Calculated properties

Al [Fm-3m], in biaxial tension in (111), equal strains in the plane, free along its normal; RPBE; mean in-plane true stress σ$_∥$ (biaxial ε = 12%) 5.91 GPa; mean in-plane true stress σ$_∥$ (biaxial ε = 13%) 5.82 GPa; mean in-plane true stress σ$_∥$ (biaxial ε = 14%) 5.67 GPa
SiO$_2$ (silica) [P3$_1$21, No. 152], α-quartz structure, in biaxial tension in (0001), equal strains in the plane, free along its normal; RPBE; mean in-plane true stress σ$_∥$ (biaxial ε = 20%) 27.2 GPa; mean in-plane true stress σ$_∥$ (biaxial ε = 22%) 30.2 GPa; mean in-plane true stress σ$_∥$ (biaxial ε = 24%) 33.2 GPa; mean in-plane true stress σ$_∥$ (biaxial ε = 26%) 36.3 GPa; mean in-plane true stress σ$_∥$ (biaxial ε = 28%) 39.3 GPa; mean in-plane true stress σ$_∥$ (biaxial ε = 30%) 42.1 GPa
InP (indium phosphide) [F$\bar{4}$3m, No. 216], in biaxial tension in (111), equal strains in the plane, free along its normal; RPBE; mean in-plane true stress σ$_∥$ (biaxial ε = 0.8%) 0.93 GPa; mean in-plane true stress σ$_∥$ (biaxial ε = 2%) 2.23 GPa; mean in-plane true stress σ$_∥$ (biaxial ε = 4%) 4.11 GPa; mean in-plane true stress σ$_∥$ (biaxial ε = 6%) 5.64 GPa; mean in-plane true stress σ$_∥$ (biaxial ε = 8%) 6.84 GPa; mean in-plane true stress σ$_∥$ (biaxial ε = 10%) 7.75 GPa
CoSi$_2$ (cobalt disilicide) [Fm$\bar{3}$m, No. 225], fluorite-type structure, in biaxial tension in (100), equal strains in the plane, free along its normal; r2SCAN meta-GGA (remark: past the first instability in r2SCAN); mean in-plane true stress σ$_∥$ (biaxial ε = 14%) 27.2 GPa; mean in-plane true stress σ$_∥$ (biaxial ε = 16%) 29.1 GPa; mean in-plane true stress σ$_∥$ (biaxial ε = 18%) 30.6 GPa; mean in-plane true stress σ$_∥$ (biaxial ε = 20%) 31.5 GPa; mean in-plane true stress σ$_∥$ (biaxial ε = 22%) 32.1 GPa; mean in-plane true stress σ$_∥$ (biaxial ε = 24%) 32.4 GPa